Calculated properties

When AuGaS₂ (Cc, monoclinic) is calculated with r2SCAN+D3(BJ)-ATM+SOC, the average electron effective mass is 0.46 m0.
When Ca₃In₈Mg₃ (C2/m, monoclinic) is calculated with HSE, the DOS near E_F (about ±0.4 eV) is 0.297 states/eV per atom.
We ran HSE on a (101̄0)-oriented surface of Cs₃CuRb₂Sb₂ (R3̄m, rhombohedral) (9.0 Å thick layer) (remark: doubtful: the gap is so narrow that the bands may be crossed or inverted) and found that its theoretical lowest direct bandgap is 0.199 eV.
We ran HSE on AlSiP (Cm) and found that its length of lattice vector a is 6.675 Å, its cell length b is 3.854 Å, its lattice constant c is 9.809 Å, its mass density is 2.325 g/cm³, its average nearest-neighbor distance ⟨d_NN⟩ is 2.335 Å and its average bond length from Al to its 4 closest atoms is 2.385 Å.
We ran AM05 on a Ga_In center (next to 12 In) in In₇Y (Fm3̄m, cubic) (1 in every 28 substituted) and found that its DOS near E_F (about ±0.4 eV) is 0.471 states/eV per atom.
We ran r2SCAN+SOC on a (101̄0)-oriented surface of AlCu₃La₂ (P6₃/mmc, hexagonal) (14.4 Å thick layer) and found that its electron work function is 2.3 eV.
When AlTi₂ (Pnma, orthorhombic) is calculated with GGA-PBEsol, the volume per atom is 16 A^3/atom.
When a (101̄0)-oriented surface of AuBaMg (P6̄2m, hexagonal) (7.0 Å thick layer) is calculated with HSE, the electron work function is 2.3 eV.
When the (11-20) surface of MgZn4S3Te2 (R3m) (4.0 Å film) is calculated with GGA-PBEsol, the IP is 6.0 eV.
We ran GGA-PBEsol on a (110)-oriented surface of Al₅IrNi₂Rh₂ (P4/mmm, tetragonal) (6.2 Å thick layer) and found that its surface energy γ is 2.0 J m-2.
When Ag₂Al₂Cu (Imm2, orthorhombic) is calculated with r²SCAN, the volume per atom is 15 A^3/atom.
We ran PET-OMAD-S (machine-learned potential) on Ag₄Br₄SSr₄Te₃ (I4mm, tetragonal) (remark: doubtful: the cell and its end members may not have kept one structure) and found that its ΔH_mix relative to SrAgTeBr (P4/nmm) and SrAgSBr (P4/nmm) is -1.640 meV atom⁻¹.
We ran HSE on Li₃Lu₃SSe₅ (Cm, monoclinic) and found that its bulk modulus K is 46 GPa.
When an Ir_Co center in Co₂Ga₃Ni (P4/mmm, tetragonal) (1 in every 8 substituted) is calculated with r²SCAN, the length of lattice vector a is 2.804 Å, the lattice constant c is 9.073 Å, the average bond length at the dopant site (14 nearest neighbors) is 2.686 Å and the ΔV/V (per-atom volumes) is 1.929 %.
When a Cd_Zn center (site 1 of 2) in zinc (R3̄m, rhombohedral) (doped with 8.33% cadmium) is calculated with optB88-vdW (remark: doubtful: the result may owe much to the strain of another method's geometry), the DOS near E_F (about ±0.4 eV) is 0.200 states/eV per atom.
When a (0001)-oriented surface of OSc₆Sn₂ (P3̄m1, trigonal) (15.3 Å thick layer) is calculated with GGA-PBEsol, the surface energy γ is 1.4 J m-2.